Calculated properties

Si(111), with one H on each top Si atom, etch step Cl2(g) → Cl (on a further Si) + Cl (on a further Si), with the surface's Si-Si and Si-Si parted (the first reaction of Cl2 near the Ge-Si back bond of (*Si)GeCl3), 1.15 nm² cell / transition-state theory on r2SCAN+rVV10 (remark: this method missed its lab check on barriers; another bond may react more easily) / log10 of the rate of crossing the barrier in s⁻¹ (from the gas at 1 Torr, per free site, 25 °C) -4.9 / log10 of the rate of crossing the barrier in s⁻¹ (from the gas at 1 Torr, per free site, 250 °C) -1.8 / log10 of the rate of crossing the barrier in s⁻¹ (from the gas at 1 Torr, per free site, 600 °C) 0.0 / log10 of the rate constant of crossing the barrier in s⁻¹ (from the adsorbed state, 25 °C) 1.0 / log10 of the rate constant of crossing the barrier in s⁻¹ (from the adsorbed state, 250 °C) 5.6 / log10 of the rate constant of crossing the barrier in s⁻¹ (from the adsorbed state, 600 °C) 8.1
α-cristobalite SiO2(101) with a single-silanol density of 4.9 × 10^14 cm⁻², etch step (*O)2SiF2 + HF(g) → (*O)SiF3 + *OH (HF breaking the Si-O back bond; once the site has reacted with 1 HF), 1.63 nm² surface cell / transition-state theory on ωB97M-V//r2SCAN+rVV10 with a CCSD(T) cluster correction (remark: r2SCAN+rVV10 missed its lab check on barriers; a higher saddle may lie on the way) / log10 of the rate of crossing the barrier in s⁻¹ (from the gas at 1 Torr, per free site, 25 °C) -14.8 / log10 of the rate of crossing the barrier in s⁻¹ (from the gas at 1 Torr, per free site, 250 °C) -7.7 / log10 of the rate of crossing the barrier in s⁻¹ (from the gas at 1 Torr, per free site, 600 °C) -3.9 / log10 of the rate constant of crossing the barrier in s⁻¹ (from the adsorbed state, 25 °C) -13.5 / log10 of the rate constant of crossing the barrier in s⁻¹ (from the adsorbed state, 250 °C) -2.6 / log10 of the rate constant of crossing the barrier in s⁻¹ (from the adsorbed state, 600 °C) 3.2
Si0.5Ge0.5(100)(2×1) with one F per dimer atom, etch step (*Ge)(*Si)SiF2 + HF(g) → (*Si)SiF3 + *GeH (HF breaking the Si-Ge back bond; once the site has reacted with 1 F2), site with one Si initially bonded to two F (1.59, 1.59 Å), one Si (2.34 Å) and one Ge (2.38 Å), cell area 1.22 nm² / transition-state theory on rev-vdW-DF2//r2SCAN+rVV10 (remark: r2SCAN+rVV10 missed its lab check on barriers; one random arrangement of the alloy) / log10 of the rate of crossing the barrier in s⁻¹ (from the gas at 1 Torr, per free site, 25 °C) -12.8 / log10 of the rate of crossing the barrier in s⁻¹ (from the gas at 1 Torr, per free site, 250 °C) -6.4 / log10 of the rate of crossing the barrier in s⁻¹ (from the gas at 1 Torr, per free site, 600 °C) -2.8 / log10 of the rate constant of crossing the barrier in s⁻¹ (from the adsorbed state, 25 °C) -9.8 / log10 of the rate constant of crossing the barrier in s⁻¹ (from the adsorbed state, 250 °C) -0.5 / log10 of the rate constant of crossing the barrier in s⁻¹ (from the adsorbed state, 600 °C) 4.5